Computed values

hexagonal Sc$_{2}$AsTe (P6$_{3}$/mmc, #194)
functional: BEEF-vdW
near-Fermi-level density of states (DOS, window half-width ≈ 0.4 eV): 0.487 states/eV per atom

Sc3Co2In4 (P-6), Rh substituting for Co (6-fold site), 1 in 6
functional: r2SCAN meta-GGA
near-Fermi-level density of states (DOS, window half-width ≈ 0.4 eV): 0.473 states/eV per atom
spin polarization ratio near the Fermi energy: -9.24 %
total spin magnetic moment of the cell: 1.662 Bohr magnetons
maximum local spin moment: 1.088 Bohr magnetons

monoclinic TiVW$_{4}$N$_{6}$ (Pm, #6)
functional: rev-vdW-DF2
near-Fermi-level density of states (DOS, window half-width ≈ 0.4 eV): 0.436 states/eV per atom

tetragonal V$_{5}$RhPt$_{4}$ (P4/mmm, #123)
functional: DFT-LDA
near-Fermi-level density of states (DOS, window half-width ≈ 0.4 eV): 0.836 states/eV per atom

trigonal ordered Ta$_{0.5}$Nb$_{0.5}$WS$_{4}$ (P3m1, #156), neutral Li in an interstitial position, 36-atom supercell
functional: rev-vdW-DF2
near-Fermi-level density of states (DOS, window half-width ≈ 0.4 eV): 0.459 states/eV per atom

ZrV4W (F-43m), neutral V-on-Zr antisite, 24-atom cell
functional: r2SCAN meta-GGA
near-Fermi-level density of states (DOS, window half-width ≈ 0.4 eV): 1.209 states/eV per atom

rhombohedral Zr$_{4}$NbC$_{5}$ (R$\bar{3}$m, #166), neutral vacant C site (site 2 of 3), 30-atom supercell
functional: SG4
near-Fermi-level density of states (DOS, window half-width ≈ 0.4 eV): 0.255 states/eV per atom

Mg3ScPt12 (P4/mmm)
functional: optB88-vdW
near-Fermi-level density of states (DOS, window half-width ≈ 0.4 eV): 0.767 states/eV per atom

tetragonal MnAu$_{2}$Al (P4/mmm, #123), Ni at the Mn position, sublattice concentration 1/8
functional: r2SCAN meta-GGA
remark: not the ground state
near-Fermi-level density of states (DOS, window half-width ≈ 0.4 eV): 0.384 states/eV per atom
spin polarization ratio near the Fermi energy: -19.97 %
total spin magnetic moment of the cell: 29.1 Bohr magnetons
maximum local spin moment: 4.232 Bohr magnetons

monoclinic La$_{2}$NiAgZn (P2$_{1}$/m, #11), Li at the Ag position, 25% Li-doped
functional: r2SCAN+rVV10
near-Fermi-level density of states (DOS, window half-width ≈ 0.4 eV): 0.730 states/eV per atom

A15 Cr3Rh (Pm-3n), Ca substituting for Cr, 1 in 24
functional: r2SCAN meta-GGA
remark: doubtful
near-Fermi-level density of states (DOS, window half-width ≈ 0.4 eV): 0.936 states/eV per atom
spin polarization ratio near the Fermi energy: 4.69 %
total spin magnetic moment of the cell: 5.584 Bohr magnetons
maximum local spin moment: 2.973 Bohr magnetons

orthorhombic La$_{3}$Ru (Pnma, #62), Os at the Ru position, sublattice concentration 1/8
functional: DFT (PBEsol)
near-Fermi-level density of states (DOS, window half-width ≈ 0.4 eV): 1.133 states/eV per atom

hexagonal Sc$_{5}$Bi$_{3}$S (P6$_{3}$/mcm, #193), W at the Bi position, 16.7% W-doped
functional: DFT-LDA
near-Fermi-level density of states (DOS, window half-width ≈ 0.4 eV): 0.678 states/eV per atom

cubic MgYCu$_{2}$ (Fm$\bar{3}$m, #225), Pd at the Cu position, 12.5% Pd-doped
functional: r2SCAN meta-GGA
near-Fermi-level density of states (DOS, window half-width ≈ 0.4 eV): 0.600 states/eV per atom

Cs2WOCl5 (I4mm)
functional: AM05
remark: doubtful: the average over energy may be far from the value at the Fermi level itself, and can even change the other way
near-Fermi-level density of states (DOS, window half-width ≈ 0.4 eV): 0.290 states/eV per atom

La2Rh4NiAs3 (C222), Pb substituting for As (4-fold site), 1 in 9
functional: rVV10
near-Fermi-level density of states (DOS, window half-width ≈ 0.4 eV): 0.851 states/eV per atom
total spin magnetic moment of the cell: 0.006 Bohr magnetons
maximum local spin moment: 0.001 Bohr magnetons

orthorhombic CaYRhGa (Amm2, #38)
functional: r2SCAN meta-GGA
near-Fermi-level density of states (DOS, window half-width ≈ 0.4 eV): 0.658 states/eV per atom

orthorhombic ordered Hf$_{1.5}$Ti$_{2.5}$Zn (Amm2, #38)
functional: DFT (PBEsol)
remark: doubtful: it relaxed to a cell whose proportions differ from the given one's by over 8%
near-Fermi-level density of states (DOS, window half-width ≈ 0.4 eV): 1.154 states/eV per atom
ΔE$_{mix}$ vs. I4/mmm Ti$_{4}$Zn and I4/mmm Hf$_{4}$Zn: 19.60 meV atom⁻¹

tetragonal Ba$_{2}$Au$_{3}$Sn$_{4}$Ge (P$\bar{4}$m2, #115), neutral Ge on the Sn site (site 1 of 3), 30-atom supercell
functional: DFT (PBEsol)
near-Fermi-level density of states (DOS, window half-width ≈ 0.4 eV): 0.371 states/eV per atom

tetragonal Y$_{2}$MnIr$_{4}$Si$_{3}$ (P$\bar{4}$m2, #115), La at the Y position, sublattice concentration 1/8
functional: BEEF-vdW
remark: not the ground state
near-Fermi-level density of states (DOS, window half-width ≈ 0.4 eV): 0.579 states/eV per atom
spin polarization ratio near the Fermi energy: -10.36 %
total spin magnetic moment of the cell: 12.48 Bohr magnetons
maximum local spin moment: 3.164 Bohr magnetons

Y3PSb2 (Fmmm)
functional: DFT-LDA
near-Fermi-level density of states (DOS, window half-width ≈ 0.4 eV): 0.140 states/eV per atom

tetragonal DyTi$_{2}$Ga$_{4}$ (I4/mmm, #139)
functional: DFT (PBEsol)
near-Fermi-level density of states (DOS, window half-width ≈ 0.4 eV): 1.452 states/eV per atom
spin polarization ratio near the Fermi energy: -43.04 %
maximum local spin moment: 4.745 Bohr magnetons

rhombohedral AuCu$_{2}$Sn$_{3}$ (R$\bar{3}$, #148)
functional: r2SCAN+SOC
near-Fermi-level density of states (DOS, window half-width ≈ 0.4 eV): 0.316 states/eV per atom

monoclinic Cu$_{2}$HgSnS$_{3}$Te (Cm, #8), P at the S position (site 2 of 2), sublattice concentration 1/12
functional: HSE06 hybrid DFT
near-Fermi-level density of states (DOS, window half-width ≈ 0.4 eV): 0.236 states/eV per atom

tetragonal LaCo$_{2}$SiP (I4mm, #107)
functional: r2SCAN meta-GGA
near-Fermi-level density of states (DOS, window half-width ≈ 0.4 eV): 0.543 states/eV per atom
spin polarization ratio near the Fermi energy: 9.46 %
maximum local spin moment: 0.848 Bohr magnetons

D019 Fe$_{3}$Ga (P6$_{3}$/mmc, #194), Hg at the Ga position, sublattice concentration 1/6
functional: optPBE-vdW
near-Fermi-level density of states (DOS, window half-width ≈ 0.4 eV): 0.883 states/eV per atom
spin polarization ratio near the Fermi energy: -6.00 %
total spin magnetic moment of the cell: 38.65 Bohr magnetons
maximum local spin moment: 2.189 Bohr magnetons

monoclinic ordered Hf$_{0.5}$Zr$_{0.5}$NbS$_{4}$ (C2/m, #12), neutral vacant S site (site 4 of 4), 24-atom supercell
functional: rVV10
near-Fermi-level density of states (DOS, window half-width ≈ 0.4 eV): 0.585 states/eV per atom

trigonal Hf$_{6}$NiTe$_{2}$ (P31m, #157), neutral Te self-interstitial, 27-atom supercell
functional: HSE06 hybrid DFT
near-Fermi-level density of states (DOS, window half-width ≈ 0.4 eV): 0.549 states/eV per atom

Zr3MoRu2Si3 (Cm), Nb substituting for Zr (site 1 of 2), 1 in 9
functional: HSE06 hybrid DFT
near-Fermi-level density of states (DOS, window half-width ≈ 0.4 eV): 0.262 states/eV per atom

FeAl (Imma), neutral Fe-on-Al antisite, 36-atom cell
functional: DFT (PBEsol)
near-Fermi-level density of states (DOS, window half-width ≈ 0.4 eV): 0.825 states/eV per atom
spin polarization ratio near the Fermi energy: -22.90 %
total spin magnetic moment of the cell: 32.77 Bohr magnetons
maximum local spin moment: 2.316 Bohr magnetons

monoclinic CaAu$_{6}$Zn$_{6}$ (C2/m, #12), neutral vacant Zn site (site 1 of 2), 26-atom supercell
functional: HSE06 hybrid DFT
near-Fermi-level density of states (DOS, window half-width ≈ 0.4 eV): 0.263 states/eV per atom

hexagonal Mg$_{2}$RhAl$_{3}$ (P6$_{3}$/mmc, #194), neutral Al on the Rh site, 36-atom supercell
functional: DFT-LDA
near-Fermi-level density of states (DOS, window half-width ≈ 0.4 eV): 0.342 states/eV per atom